1. β-Si3N4, (O_N–B_Si) defect complex, charge -1, spin 1/2, on the N site with 3 Si at a mean 1.74 Å, about C1 symmetry, nucleus: Si with 4 N at 1.71 to 1.80 Å and 1 B at 2.27 Å, 2.27 Å from the atom with the most spin: DD-PBE0 on HSE06 geometries (remark: this charge is never the stable one) spin-up minus spin-down electron count in the atom's Voronoi cell 0.112 electrons
2. Si, (Fe_i–Ga_Si) defect complex, charge +1, spin 2, about Cs symmetry, nucleus: Si with 3 Si at 2.35 to 2.40 Å, 1 Ga at 2.49 Å and 1 Fe at 2.62 Å, 2.62 Å from the atom with the most spin, mean of 2 alike: r²SCAN on HSE06 geometries spin-up minus spin-down electron count in the atom's Voronoi cell 0.089 electrons
3. monoclinic HfO2, As_Hf defect, charge 0, spin 1/2, about C1 symmetry, nucleus: Hf with 7 O at 2.03 to 2.24 Å, 3.69 Å from the atom with the most spin: DD-PBE0 on HSE06 geometries (remark: this charge is never the stable one) spin-up minus spin-down electron count in the atom's Voronoi cell 0.007 electrons
4. zinc-blende SiC, B_C defect, 3C polytype, charge 0, spin 1/2, about C1 symmetry, nucleus: Si with 3 C at 1.89 to 1.90 Å and 1 B at 1.92 Å, 1.92 Å from the atom with the most spin: PBEsol on HSE06 geometries spin-up minus spin-down electron count in the atom's Voronoi cell 0.006 electrons
5. alpha-quartz SiO2 in P3221, trigonal, (H_i–F_i) defect complex, charge +1, spin 1/2, about C1 symmetry, nucleus: Si with 4 O at 1.60 to 1.81 Å and 1 F at 1.63 Å, 1.81 Å from the atom with the most spin: PBEsol on HSE06 geometries (remark: HSE06, which gave the structure, may spread the hole too far) spin-up minus spin-down electron count in the atom's Voronoi cell -0.007 electrons